First-principles data

When Sr replacing K (Sr(K)) in RbKZnGe (rubidium potassium zinc germanide) in Amm2 (1 of 8 replaced) is calculated with r2SCAN+rVV10 (remark: doubtful), the net spin magnetization integrated over the cell is 0.038 μB and the maximum local spin moment is 0.002 μB.
We ran HSE12s on Fe4Pt3Co in P-1 and found that its calculated band gap is 0.00 eV.
We ran r²SCAN on a neutral missing Zr atom (V(Zr)) in Zr2PtNi3Si4 (zirconium platinum nickel silicide) in P-4m2 (40-atom supercell, elemental reference states) and found that its formation energy is 3.87 eV.
We ran HSE06 on ZrVAg2Ga4 intermetallic in P4mm (remark: doubtful: the cells may be in different spin or electronic states, so their differences needn't come from the stated change) and found that its atomic volume is 17.3 Å3/atom.
When RuPd3Ge4 in Pm is calculated with PET-MAD-S 1.6 (machine-learned potential), the atomic volume is 15.8 Å3/atom.
When the (101) surface plane of YNi2Cu4 intermetallic in I4/mmm (11.3 Å thick film) is calculated with HSE12s+SOC (remark: doubtful: it includes the strain energy of another functional's geometry), the surface energy γ is 1.55 J/m^2.
When SrPd2In in P63/mmc is calculated with LDA (VWN), the near-Fermi-level density of states (DOS, window half-width ≈ 0.2 eV) is 0.480 states/eV per atom.
When the (100) surface plane of RhPtNi2 intermetallic in I-4m2 (3.6 Å thick film) is calculated with optB88-vdW (remark: doubtful), the spin polarisation near the Fermi level is -40.29 %.
We ran WC on substitutional Gd (Gd(Ag)) in silver (Ag) in Fm-3m (1 of 27 replaced) and found that its net spin magnetization integrated over the cell is 6.981 μB and its maximum local spin moment is 6.957 μB.
When Fe10Ga5Sn intermetallic in Immm is calculated with r²SCAN (remark: doubtful: it includes the strain energy of another functional's geometry), the E_f is 0.01 eV per atom.
We ran r²SCAN on antiperovskite Sr3SnO in Pm-3m and found that its K0 is 49 GPa.
We ran PBEsol on the (11-20) surface plane of Al5PAsSb3 in R3m (4.2 Å thick film) and found that its E_vac − E_CBM is 3.79 eV.
When the (001) surface of GdS2 in P21/c (11.6 Å film) is calculated with HSE06, the calculated band gap is 1.94 eV.
When the (001) surface plane of WPd12 intermetallic in Im-3 (11.0 Å thick film) is calculated with r²SCAN, the near-Fermi-level density of states (DOS, window half-width ≈ 0.2 eV) is 0.949 states/eV per atom.
We ran PET-OMat-S (machine-learned potential) on the (100) surface of BaMnFeAs2 in I-4m2 (3.9 Å film) and found that its surface energy γ is 0.84 J/m^2.
We ran HSE06 on YTiF6 in Fm-3m and found that its net spin moment is 0.12 μ_B/atom.
When ZrMn6AlSn5 intermetallic in P-6m2 is calculated with PET-OMat-S (machine-learned potential), the E_f is -0.15 eV per atom.
When a neutral missing Mn atom (V(Mn)) in Mn2AgSnSe4 (manganese silver tin selenide) in I-42m (32-atom simulation cell) is calculated with SOGGA11, the near-Fermi-level density of states (DOS, window half-width ≈ 0.4 eV) is 0.310 states/eV per atom, the spin polarisation near the Fermi level is -8.52 %, the net spin magnetization integrated over the cell is 3.818 μB and the maximum local spin moment is 4.088 μB.
We ran r²SCAN on Ba4SnTe3S12 in Pm (remark: doubtful: it includes the strain energy of another functional's geometry) and found that its enthalpy of mixing ΔH_mix from the Pnma end members BaTeS3 and BaSnS3 is 38.85 meV/atom.
We ran PBEsol on Pb replacing Ag (Pb(Ag)) in Ca2AgAl7 intermetallic in P4mm (1 of 4 replaced) and found that its near-Fermi-level density of states (DOS, window half-width ≈ 0.4 eV) is 0.284 states/eV per atom.
When Sb substituting for Nb in BaNbO3 in P63/mmc (1 in 8) is calculated with PBEsol, the substitution energy is 4.18 eV.
We ran r²SCAN on a neutral Te vacancy (site 3 of 4) in Cd4Hg3Se3Te4 in Cm (42-atom cell) and found that its calculated largest energy gap near the Fermi level is 0.287 eV and its calculated electronic gap between occupied and empty levels is 0.287 eV.
We ran PBEsol on a neutral Ag vacancy in Sr2AgGe2 in C2/m (30-atom cell, from the pure elements) and found that its formation energy is 1.02 eV.
We ran PET-OMat-S (machine-learned potential) on CrFe2Ni5 intermetallic in I4/mmm and found that its arithmetic mean of the Voigt and Reuss shear moduli is 92.52 GPa, its Hill Young's modulus EH is 235.3 GPa, its single-crystal elastic constant C11 is 327.0 GPa, its single-crystal elastic constant C12 is 57.55 GPa, its single-crystal elastic constant C13 is 130.2 GPa and its single-crystal elastic constant C33 is 254.7 GPa.